{"formula": "surface step CH2CHCH2* + O* → CH2CHCH* + OH* on the (0001) face of ruthenium", "xc": "harmonic transition-state theory on RPBE//rev-vdW-DF2", "log10 of the forward reaction rate per site in s⁻¹ at unit coverages and 200 °C": -1.4, "log10 of the forward reaction rate per site in s⁻¹ at unit coverages and 300 °C": 1.1, "log10 of the forward reaction rate per site in s⁻¹ at unit coverages and 400 °C": 2.9, "log10 of the reverse reaction rate per site in s⁻¹ at unit coverages and 300 °C": 4.3}
{"formula": "elementary step CHNC* + * → HCN* + C* on Mo(111)", "xc": "harmonic transition-state theory on optB88-vdW//rev-vdW-DF2", "remark": "the same calculation in rev-vdW-DF2 missed its lab check on barriers", "log10 of the rate constant of the forward reaction in s⁻¹ at 200 °C": 3.0, "log10 of the rate constant of the forward reaction in s⁻¹ at 300 °C": 4.8, "log10 of the rate constant of the forward reaction in s⁻¹ at 400 °C": 6.0, "log10 of the reverse reaction rate per site in s⁻¹ at unit coverages and 300 °C": -0.6}
{"formula": "the reaction CHC* → C2* + H* on Ir(211)", "xc": "harmonic transition-state theory on r2SCAN+rVV10//rev-vdW-DF2", "remark": "the same calculation in rev-vdW-DF2 missed its lab check on barriers", "log10 of the rate constant of the forward reaction in s⁻¹ at 200 °C": 3.3, "log10 of the rate constant of the forward reaction in s⁻¹ at 300 °C": 5.1, "log10 of the rate constant of the forward reaction in s⁻¹ at 400 °C": 6.3, "log10 of the reverse reaction rate per site in s⁻¹ at unit coverages and 300 °C": 4.7}
{"formula": "reaction Al(CH3CH(CH2)CH3)Cl* → AlCl* + CH3CH(CH2)CH3* on Al-terminated θ-CuAl2(001)", "xc": "harmonic transition-state theory on RPBE//rev-vdW-DF2", "log10 of the rate constant of the forward reaction in s⁻¹ at 200 °C": 6.6, "log10 of the rate constant of the forward reaction in s⁻¹ at 300 °C": 7.7, "log10 of the rate constant of the forward reaction in s⁻¹ at 400 °C": 8.5, "log10 of the reverse reaction rate per site in s⁻¹ at unit coverages and 300 °C": 10.3}